Calculated properties

Calculations on iridium-193 Mössbauer spectra of CrRuIrAl in F-43m, no. 216 with r²SCAN yield an Ir IS vs. Ir metal of 0.36 mm/s. Calculations on LaFeP2 in P4/nmm with r²SCAN yield a partial DOS of La 5d states at EF per eV and La atom of 0.46, a partial DOS of La 4f states at EF per eV and La atom of 0.097, a partial DOS of Fe 3d states at EF per eV and Fe atom of 0.76 and a partial DOS of P 3p states at EF per eV and P atom of 0.16. Calculations on SrMgSi2O6 in C2/c, no. 15 with r²SCAN yield a computed change in the smallest direct energy gap per unit volumetric strain of -5.03 eV and an incompressibility K of 74.6 GPa. Calculations on Ba8RhPt2Zn in P2/m, no. 10 with r²SCAN yield an average Bader volume of Ba of 42.2 Å^3, an average Bader volume of Rh of 47.5 Å^3, an average Bader volume of Pt of 49.1 Å^3 and an average Bader volume of Zn of 57.9 Å^3. Calculations on VBeH in Cmcm, no. 63 with r²SCAN yield an average V Bader charge of 0.75 e, an average Be Bader charge of 0.84 e and an average H Bader charge of -0.70 e. Calculations on NiPtAu2 in R3m with r²SCAN yield a partial DOS of Ni 3d states at EF per eV and Ni atom of 0.51, a partial DOS of Pt 5d states at EF per eV and Pt atom of 0.53 and a partial DOS of Au 5d states at EF per eV and Au atom of 0.080. With r²SCAN, we obtain for CaLa3Rh2Si6 in P6/mmm, no. 191 a silicon 3p occupation number per atom of 3.0 and an occupied Si 3p band center relative to the Fermi level of -3.03 eV. Calculations on Y3Co2Ag in P4/mmm with r²SCAN yield a K0 of 73 GPa. With r²SCAN, we obtain for LaBiO4 in P2_1/c, no. 14 a r2SCAN gap without SOC of 1.34 eV. Calculations on Zr2Co3Cu in P63/mmc with r²SCAN yield a formation energy from the elements of -0.2 eV per atom. With r²SCAN, we obtain for MgAu4Zn2Al in R-3m an unscreened Drude plasma frequency ħω_p of 8.53 eV, a lowest principal unscreened plasma frequency of 8.17 eV, a lowest plasmon energy of 15.16 eV, a quasi-static Q_LSPR (−ε1/ε2) at 633 nm of 0.73, a solar absorptance αs (opaque) of 20 % and a VLT (10 nm film) of 16 %. Calculations on Mg2Pt9Sn in P4/mmm, no. 123 with HSE06 yield a computed band gap of 0.0 eV.